Simulation summary

Crystal & System & Method & Remark & Result \\
\hline
amorphous SiO2 with 4.1 OH groups/nm² & C atom (in a molecule with no bond to the surface; bonded to 2 H, N and C) of intact adsorbed (3-aminopropyl)triethoxysilane, coverage 0.69 per nm² & r2SCAN+rVV10 & one small patch, and a learned potential made the glass; the surface is metastable, as it has a lower form & bond length C-H 1.09 Å; bond length C-N 1.47 Å; bond length C-C 1.52 Å; height above the adsorbate-free surface's top heavy atom 1.1 Å \\
(111) surface of iridium with 25% of its fcc hollows occupied by oxygen in a 2×2 superstructure & C atom (bonded to H, 2 C and Ir; one of 7 alike) of intact adsorbed (1,3-cyclohexadiene)(methylcyclopentadienyl)iridium, coverage 0.98 per nm² & r2SCAN+rVV10 & - & bond length C-H 1.08 Å; shortest bond length C-C 1.41 Å; longest bond length C-C 1.48 Å; bond length C-Ir 2.20 Å; height above the adsorbate-free surface's top heavy atom 1.8 Å \\
bare Ru(0001) & C atom (bonded to H and 2 N, and to Ru of the surface; one of 2 alike) of intact adsorbed 1,2,4-triazole, coverage 0.99 per nm² & r2SCAN+rVV10 & - & bond length C-H 1.08 Å; shortest bond length C-N 1.36 Å; longest bond length C-N 1.37 Å; bond length C-Ru (to the surface) 2.52 Å; height above the adsorbate-free surface's top heavy atom 2.2 Å \\
bare Si(100), with buckled dimers (p(2×2)) & C atom (in CH3; bonded to 3 H, and to Si of the surface) of reacted AlMe3 (split into C2H6Al (on Si) and CH3 (on Si)), coverage 0.85 per nm² & r2SCAN+rVV10 & other products may be lower & bond length C-H 1.09 Å; bond length C-Si (to the surface) 1.88 Å; height above the adsorbate-free surface's top heavy atom 1.5 Å \\
clean m-HfO2(-111) & C atom (in C9H24HfN3; bonded to 3 H and C; C-C 1.53 Å; one of 2 alike) of the adsorbed product of the step Hf(NEtMe)4 → Hf(NEtMe)3* + NEtMe*, coverage 0.76 per nm² & r2SCAN+rVV10 & the product may have lower forms & bond length C-H 1.09 Å; height above the adsorbate-free surface's top heavy atom 4.8 Å \\